With r²SCAN, we obtain for La3PdPt2In3 (space group P-62m, no. 189) a resistivity × MFP, worst axis of 25.2 ×10⁻¹⁶ Ω m².

With r²SCAN, we obtain for La2Pd15Au2 (space group R-3m, no. 166) a resistivity × MFP, worst axis of 16.9 ×10⁻¹⁶ Ω m².

Calculations on DyCu3Ga2 (space group P6/mmm, no. 191) with r²SCAN yield a resistivity × MFP, worst axis of 12.5 ×10⁻¹⁶ Ω m².

Calculations on SrScAs (space group I4/mmm, no. 139) with r2SCAN+rVV10 yield a resistivity × MFP, worst axis of 155 ×10⁻¹⁶ Ω m² and a degree of spin polarization of the current of 40 %.

With r²SCAN, we obtain for ThMgZn (space group P-62m, no. 189) a resistivity × MFP, worst axis of 47.1 ×10⁻¹⁶ Ω m².

With r²SCAN, we obtain for La3Sn2O (space group Pnma, no. 62) a resistivity × MFP, worst axis of 445 ×10⁻¹⁶ Ω m².

Calculations on PdRuTe4 (space group P2_1/c, no. 14) with r²SCAN yield a resistivity × MFP, worst axis of 25.4 ×10⁻¹⁶ Ω m².

With r²SCAN, we obtain for Ca3Cu2Ge3 (space group Cmcm, no. 63) a resistivity × MFP, worst axis of 39.9 ×10⁻¹⁶ Ω m².